P2Sb2Zn4Zr [P4/mmm]
functional: DFT (PBEsol)
density: 5.742 g/cm^3
average nearest-neighbor distance: 2.507 angstrom
unit-cell parameter a: 4.046 angstrom
c-axis length: 11.62 angstrom
mean radius of the first coordination shell around the antimony site: 2.805 angstrom

ordered Ga0.25Al0.75P0.5As0.5 [Pm], +2% equibiaxial strain in (001)
functional: DFT (PBE)
cell volume per atom: 22.8 A^3/atom

BInSb2 [R3m]
functional: PET-MAD-S 1.6 (machine-learned potential)
modulus of rigidity (Hill average): 28.55 GPa
polycrystalline Young's modulus (Hill): 72.59 GPa
elastic tensor component C11: 77.82 GPa
elastic tensor component C12: 23.89 GPa
elastic tensor component C13: 40.71 GPa
elastic tensor component C33: 137.0 GPa

ordered Sn0.2Si0.8C [R3m], +2% equibiaxial strain in (10-10)
functional: DFT-LDA
mean in-plane normal stress in the tension-positive convention: 9.215 GPa

AlGa3In2N6 [Cm], +1.5% equibiaxial strain in (001)
functional: DFT (PBEsol)
CBM effective mass: 0.12 m_e

HfNi2V [P4/mmm]
functional: SevenNet-l3i5 (machine-learned potential)
frequency of the lowest Γ-point optical mode (negative values denote imaginary frequencies): 95.10 cm^-1

Ga2Ge2O7 [Fd-3m]
functional: DFT (PBE)
remark: without LO-TO splitting
highest optical phonon frequency at Γ: 830 cm^-1

CoHfSi2Ti [I-4m2]
functional: DFT-LDA
magnetic moment per atom: 0.05 μ_B/atom

GeO6Si2 [C2], (001)-plane biaxial strain: +3%, cell clamped out of plane
functional: DFT (PBE)
average nearest-neighbor distance: 1.647 angstrom
shortest Si nearest-neighbour distance: 1.630 angstrom
first-shell Si bond distance (max.): 1.638 angstrom

ordered Ta0.75Nb0.25Co2 [R3m], magnetic ordering: ferromagnetic
functional: DFT (PBEsol)
E_f: -0.24 eV atom⁻¹

SrVGeO5 [C2/c]
functional: PBE+U
magnetic moment per atom: 0.12 μ_B/atom

ordered Sn0.5Ge0.5N [Ima2], +1.5% equibiaxial strain in (001)
functional: DFT (PBEsol)
first-shell Sn bond distance (max.): 2.264 angstrom
strain along the (001) plane normal: -0.668 %